## Ba3MoN3 in P63/m
r2SCAN, with independent particles results
film extinction coefficient at 193 nm: 1.24
refractive index n of the film at 193 nm: 1.76

## B4Hf3In in P-6m2
r2SCAN, with independent particles results
film extinction coefficient at 193 nm: 1.89
refractive index n of the film at 193 nm: 1.98
thickness for OD 3 at 193 nm: 56 nm

## cubic KO3Ta
r2SCAN with the gap of HSE06, with independent particles results
film extinction coefficient at 193 nm: 1.12
refractive index n of the film at 193 nm: 2.24

## NdN in R3m
r2SCAN with the gap of HSE06, with independent particles results
film extinction coefficient at 193 nm: 1.09
refractive index n of the film at 193 nm: 2.66

## CCl2N2Zr4 in P-3m1
r2SCAN+D4, with independent particles results
film extinction coefficient at 193 nm: 1.11
refractive index n of the film at 193 nm: 2.08

## Cd2Te3I4 in P-3m1
r2SCAN+D4 with the gap of HSE06, with independent particles results
film extinction coefficient at 193 nm: 1.46
refractive index n of the film at 193 nm: 1.93

## B4Os4Pr in P42/n
r2SCAN, with independent particles results
film extinction coefficient at 193 nm: 2.13
refractive index n of the film at 193 nm: 2.07
thickness for OD 3 at 193 nm: 49 nm

## LiNaS3ScSeY in R-3m
r2SCAN with the gap of HSE06, with independent particles results
film extinction coefficient at 193 nm: 1.17
refractive index n of the film at 193 nm: 2.24

## GdS3Sc in Pnma
r2SCAN with the gap of HSE06, with independent particles results
film extinction coefficient at 193 nm: 1.64
refractive index n of the film at 193 nm: 2.34

## BiCu2O4 in Imma
r2SCAN+U, with independent particles results
film extinction coefficient at 193 nm: 0.78
refractive index n of the film at 193 nm: 2.11

## GaO6Sb3 in P21/c
r2SCAN+rVV10 with the gap of HSE06, with independent particles results
film extinction coefficient at 193 nm: 1.12
refractive index n of the film at 193 nm: 2.34

## Cu3LiO6Ti2 in C2/m
r2SCAN+U with the gap of HSE06, with independent particles results
film extinction coefficient at 193 nm: 1.33
refractive index n of the film at 193 nm: 2.00

## GaNbO6Sn in P-421m
r2SCAN with the gap of HSE06, with independent particles results
film extinction coefficient at 193 nm: 1.22
refractive index n of the film at 193 nm: 2.09

## CdMn4S8Zn3 in P-4
r2SCAN with the gap of HSE06, with independent particles results
film extinction coefficient at 193 nm: 1.18
refractive index n of the film at 193 nm: 2.25

## Bi2F4O in R-3m
r2SCAN with the gap of HSE06, with independent particles results
film extinction coefficient at 193 nm: 0.73
refractive index n of the film at 193 nm: 2.35

## Ba2O3Pd in Immm
r2SCAN+rVV10 with the gap of HSE06, with independent particles results
film extinction coefficient at 193 nm: 1.03
refractive index n of the film at 193 nm: 2.24